Relaxed structures from a DFT study of a free-standing (001) film of 6 cation layers cut from monoclinic (P21/c) ZrO2; 2×1 cell, bare, doped with 2 Al for Zr and 1 O vacancy per 54 Å² cell

They can include metastable forms, forms that only their symmetry keeps from distorting, and reference structures, such as a clean host or a free molecule. Many lattices were held, and may come from another functional. Learned potentials proposed many of the starting structures, and made any amorphous part.

A film (2 Al, 47 O and 22 Zr atoms), relaxed in r2SCAN+rVV10:
71
Lattice="10.2594 0 0 0 5.2336 0 0 0 29.3" pbc="T T F"
O 9.238 1.493 7.024
O 6.882 4.351 7.044
O 4.016 4.39 7.084
O 1.064 4.085 7.227
Zr 8.04 0.355 8.044
Zr 5.496 3.406 8.021
Zr 0.088 2.691 8.169
Zr 2.55 4.87 8.304
O 6.689 1.77 8.615
O 1.619 1.483 8.688
O 8.992 4.011 9.159
O 3.9 3.619 9.485
O 3.851 0.952 9.62
O 9.117 1.363 9.702
O 6.365 4.127 9.774
O 1.256 3.853 9.891
Zr 2.615 2.307 10.538
Zr 7.592 2.515 10.507
Zr 4.814 4.995 10.943
Zr 10.002 5.02 10.861
O 1.241 1.081 11.427
O 6.364 1.168 11.361
O 8.448 3.928 11.815
O 3.288 3.864 11.985
O 3.691 1.279 12.231
O 8.804 1.325 12.238
O 0.582 4.14 12.629
O 5.785 4.088 12.613
Zr 2.133 0.192 13.198
Zr 7.292 0.229 13.151
Zr 9.56 2.82 13.524
Zr 4.416 2.829 13.564
O 5.988 1.529 14.023
O 0.862 1.541 14.069
O 8.036 3.949 14.468
O 2.873 3.945 14.59
O 3.274 1.292 14.851
O 8.395 1.291 14.856
O 0.189 3.711 15.29
O 5.296 3.681 15.298
Zr 1.738 2.413 15.836
Zr 6.838 2.372 15.809
Zr 4.012 5.013 16.221
Zr 9.15 4.998 16.16
O 5.579 1.034 16.701
O 0.381 1.148 16.735
O 7.654 3.859 17.079
O 2.446 3.945 17.244
O 7.939 1.254 17.496
O 2.844 1.39 17.477
O 4.933 4.075 17.907
O 10.106 4.056 17.916
Zr 1.341 0.257 18.446
Zr 6.433 0.133 18.486
Zr 8.825 2.725 18.706
Zr 3.512 2.95 18.95
O 9.977 1.076 19.413
O 4.883 1.334 19.386
O 7.398 3.846 19.619
O 2.656 4.69 19.811
O 2.068 1.923 20.097
O 7.404 1.154 20.241
O 4.817 3.885 20.533
O 9.823 3.386 20.574
Al 4.065 0.271 20.655
Al 0.45 1.886 20.863
Zr 6.121 2.522 21.217
Zr 8.59 4.871 21.244
O 4.794 1.229 21.935
O 9.953 0.842 22.032
O 7.343 3.72 22.276

A film (2 Al, 47 O and 22 Zr atoms), relaxed in r2SCAN+rVV10:
71
Lattice="10.2594 0 0 0 5.2336 0 0 0 29.3" pbc="T T F"
O 9.247 1.477 7.019
O 6.895 4.336 7.036
O 4.03 4.378 7.073
O 1.075 4.068 7.217
Zr 8.05 0.339 8.039
Zr 5.508 3.391 8.011
Zr 0.101 2.675 8.16
Zr 2.563 4.853 8.292
O 6.698 1.754 8.61
O 1.635 1.467 8.671
O 9.002 3.994 9.153
O 3.912 3.602 9.471
O 3.863 0.934 9.614
O 9.127 1.347 9.699
O 6.376 4.112 9.766
O 1.266 3.832 9.88
Zr 2.627 2.291 10.529
Zr 7.601 2.499 10.503
Zr 4.825 4.976 10.933
Zr 10.012 5.001 10.853
O 1.256 1.057 11.406
O 6.372 1.154 11.361
O 8.458 3.91 11.812
O 3.302 3.845 11.969
O 3.702 1.262 12.229
O 8.813 1.307 12.239
O 0.59 4.13 12.622
O 5.797 4.068 12.604
Zr 7.297 0.216 13.149
Zr 2.143 0.177 13.189
Zr 9.572 2.807 13.519
Zr 4.429 2.813 13.554
O 5.988 1.501 14.033
O 0.894 1.55 14.035
O 8.038 3.933 14.469
O 2.897 3.937 14.567
O 3.289 1.287 14.864
O 8.399 1.272 14.861
O 0.191 3.688 15.286
O 5.32 3.677 15.289
Zr 1.747 2.405 15.83
Zr 6.859 2.359 15.822
Zr 4.062 5.016 16.192
Zr 9.126 4.962 16.158
O 0.399 1.088 16.659
O 5.597 1.052 16.73
O 7.673 3.801 17.098
O 2.494 3.96 17.195
O 7.976 1.212 17.544
O 2.813 1.439 17.523
O 10.119 4.026 17.904
O 4.967 4.105 17.897
Zr 1.331 0.197 18.359
Zr 6.406 0.194 18.573
Zr 8.826 2.712 18.764
Zr 3.557 3.048 18.949
O 10.173 1.193 19.41
O 4.92 1.481 19.381
O 7.479 3.959 19.642
O 2.613 4.696 19.776
O 7.496 1.301 20.243
O 2.383 1.894 20.413
O 4.873 4.15 20.497
O 9.929 3.434 20.595
Al 3.914 0.537 20.663
Al 0.635 1.953 20.903
Zr 6.137 2.707 21.204
Zr 8.689 4.951 21.253
O 4.837 1.428 21.918
O 10.067 0.902 22.025
O 7.411 3.85 22.281

A film (2 Al, 47 O and 22 Zr atoms), relaxed in r2SCAN+rVV10:
71
Lattice="10.2594 0 0 0 5.2336 0 0 0 29.2" pbc="T T F"
O 9.265 1.283 6.979
O 6.921 4.143 6.984
O 4.062 4.232 7.038
O 1.116 3.856 7.173
Zr 8.062 0.15 7.998
Zr 5.526 3.21 7.959
Zr 0.117 2.483 8.121
Zr 2.581 4.665 8.258
O 6.706 1.566 8.568
O 1.63 1.26 8.656
O 9.026 3.814 9.097
O 3.923 3.399 9.42
O 3.858 0.74 9.607
O 9.133 1.162 9.662
O 6.391 3.929 9.711
O 1.283 3.644 9.844
Zr 2.633 2.105 10.513
Zr 7.602 2.305 10.463
Zr 10.039 4.816 10.802
Zr 4.837 4.771 10.892
O 6.369 0.961 11.316
O 1.263 0.88 11.396
O 8.487 3.727 11.747
O 3.333 3.634 11.924
O 3.706 1.05 12.245
O 8.804 1.131 12.197
O 5.832 3.848 12.538
O 0.621 3.926 12.571
Zr 7.313 0.015 13.108
Zr 2.136 5.221 13.194
Zr 4.473 2.6 13.505
Zr 9.578 2.626 13.455
O 0.849 1.331 14.02
O 6.042 1.316 13.989
O 8.091 3.766 14.4
O 2.938 3.711 14.494
O 8.477 1.116 14.844
O 3.244 1.048 14.94
O 5.421 3.547 15.195
O 0.238 3.581 15.242
Zr 6.955 2.211 15.779
Zr 1.731 2.292 15.778
Zr 4.132 4.698 16.132
Zr 9.217 4.864 16.168
O 5.512 1.039 16.615
O 0.654 0.941 16.858
O 7.787 3.69 16.979
O 2.835 3.253 17.142
O 7.933 1.209 17.515
O 4.9 4.266 17.937
O 10.098 4.051 17.962
Al 0.848 0.182 18.491
Zr 6.125 0.52 18.553
Zr 8.66 2.839 18.802
Al 3.505 3.549 18.959
O 2.477 5.136 18.998
O 4.805 1.942 19.259
O 10.079 1.23 19.533
O 7.276 4.214 19.491
O 7.33 1.597 20.138
O 2.377 2.603 20.055
O 4.569 4.409 20.386
O 9.627 3.708 20.58
Zr 3.481 0.92 20.76
Zr 5.952 3.037 21.023
Zr 0.63 2.137 21.215
Zr 8.382 5.232 21.172
O 1.886 0.763 21.885
O 4.82 1.789 21.969
O 9.411 1.273 22.221
O 7.081 4.195 22.177

A film (2 Al, 47 O and 22 Zr atoms), relaxed in r2SCAN+rVV10:
71
Lattice="10.2594 0 0 0 5.2336 0 0 0 29.3" pbc="T T F"
O 9.292 1.479 7.001
O 6.932 4.325 7.045
O 4.07 4.358 7.075
O 1.106 4.081 7.217
Zr 8.103 0.333 8.024
Zr 5.548 3.378 8.024
Zr 0.146 2.671 8.152
Zr 2.606 4.851 8.29
O 6.749 1.741 8.608
O 1.693 1.476 8.653
O 9.038 3.98 9.153
O 3.951 3.603 9.475
O 3.913 0.932 9.606
O 9.183 1.333 9.674
O 6.412 4.09 9.785
O 1.304 3.828 9.879
Zr 2.673 2.289 10.521
Zr 7.658 2.482 10.495
Zr 4.866 4.976 10.939
Zr 10.048 4.993 10.85
O 1.298 1.047 11.388
O 6.411 1.155 11.366
O 8.482 3.911 11.815
O 3.333 3.85 11.965
O 3.742 1.271 12.214
O 8.852 1.314 12.191
O 0.611 4.134 12.634
O 5.813 4.09 12.641
Zr 7.341 0.219 13.141
Zr 2.185 0.171 13.165
Zr 9.587 2.793 13.512
Zr 4.457 2.816 13.567
O 0.921 1.539 14.023
O 6.022 1.505 14.053
O 8.05 3.9 14.473
O 2.893 3.928 14.552
O 8.449 1.234 14.775
O 3.322 1.279 14.823
O 0.17 3.623 15.322
O 5.281 3.645 15.352
Zr 1.762 2.399 15.785
Zr 6.912 2.376 15.8
Zr 9.141 4.974 16.181
Zr 4.039 5.054 16.207
O 0.487 1.005 16.69
O 5.648 1.056 16.793
O 2.434 3.991 17.137
O 7.515 4.016 17.051
O 8.099 1.362 17.312
O 2.903 1.38 17.426
O 10 3.924 18.032
O 4.943 4.221 18.01
Al 6.509 5.2 17.994
Zr 1.285 0.233 18.442
Al 8.945 2.474 18.43
Zr 3.504 2.973 18.74
O 9.916 1.207 19.327
O 7.764 2.907 19.643
O 6.908 0.28 19.682
O 2 1.817 19.81
O 2.704 4.543 19.823
O 4.679 2.14 20.099
Zr 8.232 4.415 20.935
Zr 6.507 1.804 21.133
Zr 3.37 0.774 21.166
Zr 0.229 1.822 21.244
O 10.139 3.726 21.235
O 8.576 1.074 21.731
O 5.1 0.704 22.103
O 6.981 3.49 22.075
O 1.816 1.185 22.299

A film (2 Al, 47 O and 22 Zr atoms), relaxed in r2SCAN+rVV10:
71
Lattice="10.2594 0 0 0 5.2336 0 0 0 29.3" pbc="T T F"
O 4.125 4.621 7.019
O 6.972 4.632 7.016
O 9.271 1.628 7.09
O 1.223 4.129 7.15
Zr 5.602 3.652 7.977
Zr 0.166 2.837 8.144
Zr 8.035 0.578 8.162
Zr 2.641 5.009 8.234
O 1.606 1.536 8.719
O 6.768 2.081 8.681
O 9.111 4.206 9.099
O 4.007 3.791 9.428
O 3.911 1.133 9.576
O 6.47 4.506 9.692
O 9.158 1.606 9.849
O 1.381 3.97 9.797
Zr 2.705 2.466 10.51
Zr 7.695 2.897 10.589
Zr 10.188 5.173 10.74
Zr 4.901 5.22 10.897
O 1.344 1.219 11.415
O 6.335 1.589 11.37
O 8.435 4.595 11.606
O 3.422 4.011 11.894
O 3.769 1.415 12.231
O 8.732 2.126 12.527
O 0.665 4.131 12.482
O 5.877 4.334 12.601
Zr 7.385 0.585 12.999
Zr 2.232 0.215 13.134
Al 10.106 2.847 13.394
Zr 4.567 2.964 13.495
O 0.875 1.492 13.945
O 6.14 1.742 14.202
O 2.9 3.926 14.46
O 8.193 5.208 14.651
O 3.228 1.256 14.841
O 10.246 3.441 15.099
O 5.253 3.691 15.356
Zr 1.562 2.22 15.805
Al 6.281 2.337 15.907
Zr 3.895 4.968 16.167
Zr 9.003 4.598 16.303
O 0.252 0.849 16.698
O 5.461 1.053 16.819
O 7.655 3.058 16.775
O 2.357 3.771 17.071
O 2.706 1.174 17.407
O 7.951 0.589 17.696
O 10.051 3.596 17.932
O 4.782 3.967 17.887
Zr 1.226 5.2 18.404
Zr 6.198 0.013 18.561
Zr 8.689 2.289 18.713
Zr 3.42 2.722 18.791
O 4.745 1.217 19.504
O 7.227 3.581 19.453
O 9.916 0.681 19.608
O 2.214 4.053 19.727
O 2.119 1.395 19.872
O 7.275 0.982 20.201
O 9.616 3.107 20.621
O 4.52 3.653 20.582
Zr 3.486 0.18 21.066
Zr 8.35 4.61 21.14
Zr 5.96 2.352 21.156
Zr 0.525 1.537 21.323
O 4.904 1.059 22.151
O 7.113 3.56 22.211
O 2.003 0.574 22.282
O 9.415 0.556 22.284

A film (2 Al, 47 O and 22 Zr atoms), relaxed in r2SCAN+rVV10:
71
Lattice="10.2594 0 0 0 5.2336 0 0 0 29.2" pbc="T T F"
O 9.412 1.672 7.001
O 7.118 4.543 7
O 4.302 4.635 7.014
O 1.399 4.144 7.09
Zr 8.208 0.561 8.038
Zr 5.731 3.604 7.982
Zr 0.324 2.869 8.072
Zr 2.799 5.028 8.207
O 1.761 1.565 8.658
O 6.844 1.955 8.66
O 9.283 4.252 8.977
O 4.112 3.771 9.387
O 4.042 1.111 9.579
O 6.591 4.356 9.744
O 9.254 1.558 9.77
O 1.499 3.996 9.761
Zr 2.825 2.467 10.478
Zr 7.723 2.67 10.579
Zr 0.013 5.159 10.672
Zr 5.03 5.183 10.902
O 1.411 1.267 11.35
O 6.398 1.445 11.476
O 8.716 4.167 11.609
O 3.565 4.018 11.879
O 3.849 1.451 12.198
O 0.846 4.227 12.431
O 8.641 1.676 12.47
O 6.027 4.398 12.663
Zr 2.291 0.36 13.104
Al 7.259 0.562 13.06
Zr 9.645 3.221 13.332
Zr 4.696 3.001 13.454
O 0.864 1.614 13.925
O 6.372 1.692 14.182
O 8.311 4.755 14.224
O 2.995 4.022 14.408
O 3.317 1.354 14.77
O 0.175 3.685 15.203
O 5.307 3.682 15.317
Zr 1.628 2.31 15.706
Al 6.358 2.356 15.845
Zr 3.932 5.018 16.092
Zr 8.983 4.752 16.182
O 0.193 1.045 16.654
O 7.729 3.139 16.664
O 5.47 1.116 16.752
O 2.374 3.86 17.027
O 2.713 1.249 17.309
O 7.915 0.703 17.546
O 9.982 3.812 17.848
O 4.799 4.044 17.82
Zr 1.215 0.077 18.304
Zr 6.185 0.112 18.491
Zr 8.712 2.404 18.592
Zr 3.402 2.831 18.72
O 7.239 3.681 19.343
O 4.733 1.319 19.423
O 9.906 0.807 19.515
O 2.197 4.17 19.656
O 2.107 1.504 19.778
O 7.277 1.086 20.096
O 9.631 3.226 20.513
O 4.516 3.759 20.498
Zr 3.48 0.29 20.982
Zr 8.359 4.719 21.033
Zr 5.962 2.454 21.06
Zr 0.52 1.654 21.232
O 4.912 1.162 22.06
O 7.122 3.665 22.102
O 2.008 0.714 22.2
O 9.412 0.665 22.188

A film (2 Al, 47 O and 22 Zr atoms), relaxed in r2SCAN+rVV10:
71
Lattice="10.2594 0 0 0 5.2336 0 0 0 29.3" pbc="T T F"
O 6.86 4.838 7.021
O 3.943 4.817 7.174
O 9.201 1.822 7.26
O 1.189 4.137 7.397
Zr 5.476 3.877 7.982
Zr 7.907 0.742 8.247
Zr 0.011 2.987 8.432
Zr 2.511 5.125 8.497
O 6.603 2.281 8.743
O 1.273 1.524 9.249
O 9.032 4.474 9.193
O 3.78 1.297 9.595
O 3.935 3.934 9.611
O 6.394 4.764 9.624
O 8.966 1.831 9.974
O 1.288 4.12 10.075
Zr 7.436 3.11 10.588
Zr 2.625 2.585 10.7
Zr 4.878 0.229 10.971
Zr 10.145 0.322 10.951
O 6.554 1.509 11.476
O 8.618 4.377 11.751
O 1.469 1.303 11.896
O 3.94 1.697 12.094
O 3.396 4.31 12.144
O 6.063 4.18 12.237
O 9.123 1.676 12.615
O 0.634 4.311 12.719
Al 2.112 0.005 12.987
Zr 7.527 0.459 13.166
Al 9.605 3.249 13.343
Zr 4.755 3.027 13.382
O 5.884 1.446 14.044
O 8.197 3.955 14.228
O 2.56 0.577 14.613
O 3.121 3.234 14.656
O 0.113 3.176 15.048
O 8.17 1.064 15.07
O 5.522 3.803 15.146
Zr 1.688 2.124 15.72
Zr 6.648 2.126 15.896
Zr 9.049 4.639 16.049
Zr 3.864 4.698 16.069
O 0.309 0.709 16.545
O 5.356 0.849 16.726
O 7.571 3.608 17.049
O 2.347 3.614 17.08
O 2.772 1.028 17.285
O 7.786 0.988 17.574
O 4.839 3.738 17.755
O 10.008 3.652 17.833
Zr 1.221 5.125 18.299
Zr 6.279 5.099 18.443
Zr 3.441 2.58 18.747
Zr 8.719 2.405 18.754
O 4.763 1.011 19.417
O 9.925 0.754 19.46
O 7.175 3.506 19.579
O 2.197 3.948 19.641
O 2.134 1.278 19.78
O 7.264 0.83 20.19
O 4.45 3.425 20.539
O 9.61 3.117 20.646
Zr 3.463 0.012 20.969
Zr 5.934 2.171 21.131
Zr 0.52 1.461 21.23
Zr 8.235 4.506 21.256
O 4.907 0.828 22.085
O 1.981 0.47 22.176
O 9.398 0.527 22.223
O 7.041 3.368 22.279

A film (2 Al, 47 O and 22 Zr atoms), relaxed in r2SCAN+rVV10:
71
Lattice="10.2594 0 0 0 5.2336 0 0 0 29.2" pbc="T T F"
O 6.9 4.652 7.016
O 4.018 4.831 7.134
O 9.101 1.874 7.154
O 1.217 4.01 7.288
Zr 5.475 3.733 7.955
Zr 7.888 0.709 8.143
Zr 10.204 2.993 8.357
Zr 2.495 5.068 8.365
O 6.479 2.066 8.767
O 9.12 4.593 9.083
O 1.19 1.465 9.152
O 3.809 3.748 9.421
O 3.703 1.114 9.644
O 6.328 4.481 9.679
O 8.885 1.842 9.829
O 1.257 4.147 10.009
Zr 2.519 2.495 10.607
Zr 7.275 2.784 10.721
Zr 10.091 0.364 10.816
Zr 4.71 5.118 10.923
O 6.205 1.243 11.447
O 8.674 4.227 11.693
O 0.867 2.008 11.806
O 3.397 3.818 11.937
O 3.477 1.188 12.193
O 8.595 1.611 12.3
O 5.968 3.882 12.321
O 0.763 4.838 12.734
Zr 7.307 0.204 13.109
Zr 9.869 3.095 13.115
Al 2.344 0.283 13.294
Zr 4.36 2.787 13.486
O 5.792 1.264 14.038
O 8.18 3.786 14.274
O 3.2 4.361 14.333
O 2.58 1.662 14.492
O 8.297 0.995 14.832
O 0.311 3.27 15.065
O 5.387 3.517 15.149
Zr 6.867 2.162 15.711
Al 1.594 2.228 15.882
Zr 9.198 4.701 15.97
Zr 4.069 4.843 16.109
O 0.475 0.864 16.436
O 5.59 0.912 16.687
O 2.474 3.543 16.876
O 7.674 3.658 16.945
O 2.897 1.036 17.191
O 8.027 1.02 17.416
O 10.117 3.751 17.748
O 4.952 3.868 17.763
Zr 1.374 5.162 18.185
Zr 6.494 5.155 18.355
Zr 3.583 2.579 18.602
Zr 8.882 2.433 18.666
O 4.941 1.056 19.321
O 10.101 0.811 19.358
O 7.339 3.539 19.493
O 2.371 3.984 19.479
O 2.296 1.311 19.682
O 7.457 0.881 20.063
O 4.561 3.417 20.499
O 9.781 3.156 20.555
Zr 3.64 0.028 20.853
Zr 6.081 2.203 21.034
Zr 0.699 1.493 21.136
Zr 8.399 4.532 21.167
O 5.103 0.815 21.972
O 2.154 0.478 22.065
O 9.566 0.561 22.12
O 7.207 3.392 22.184

A film (2 Al, 47 O and 22 Zr atoms), relaxed in r2SCAN+rVV10:
71
Lattice="10.2594 0 0 0 5.2336 0 0 0 29.3" pbc="T T F"
O 6.834 5.034 6.975
O 3.96 5.194 7.117
O 9.149 2.046 7.198
O 1.173 4.31 7.314
Zr 5.422 4.105 7.913
Zr 7.864 0.968 8.188
Zr 2.457 0.131 8.391
Zr 10.228 3.206 8.373
O 6.547 2.49 8.696
O 1.22 1.725 9.132
O 8.959 4.669 9.136
O 3.827 4.1 9.424
O 6.314 4.944 9.618
O 3.694 1.434 9.732
O 8.872 1.994 9.91
O 1.251 4.363 9.995
Zr 7.397 3.298 10.551
Zr 2.545 2.813 10.683
Zr 10.112 0.534 10.898
Zr 4.737 0.223 10.962
O 6.144 1.821 11.505
O 8.775 4.385 11.699
O 1.023 2.057 11.804
O 3.661 4.002 11.953
O 6.216 4.3 12.185
O 3.508 1.449 12.373
O 8.903 1.683 12.497
O 0.884 4.823 12.639
Zr 5.02 2.81 13.053
Zr 7.598 0.377 13.244
Al 2.115 0.681 13.352
Zr 10.135 3.182 13.359
O 5.935 1.232 14.066
O 8.361 4.035 14.255
O 1.259 1.829 14.406
O 3.064 4.987 14.484
O 5.289 3.434 14.954
O 8.238 1.221 15.123
O 0.303 3.832 15.328
Zr 6.528 2.059 15.977
Al 1.088 2.419 16.098
Zr 3.942 4.571 16.119
Zr 9.001 4.835 16.165
O 5.509 0.52 16.746
O 7.578 3.596 16.882
O 0.205 1.138 17.05
O 2.436 3.265 16.95
O 2.883 0.692 17.337
O 5.089 3.266 17.59
O 7.851 0.831 17.685
O 10.086 3.645 17.823
Zr 1.397 4.912 18.344
Zr 6.447 4.713 18.48
Zr 3.614 2.254 18.628
Zr 9.151 2.062 18.729
O 4.929 0.739 19.357
O 7.527 3.13 19.466
O 2.468 3.711 19.522
O 10.099 0.353 19.659
O 2.313 1.069 19.847
O 7.363 0.39 20.251
O 4.822 3.288 20.317
O 9.934 2.783 20.622
Zr 3.682 4.968 20.91
Zr 6.152 1.898 21.028
Zr 8.514 4.18 21.197
Zr 0.721 1.091 21.379
O 4.967 0.736 22.043
O 2.151 5.176 22.146
O 7.285 3.046 22.184
O 9.545 0.201 22.325
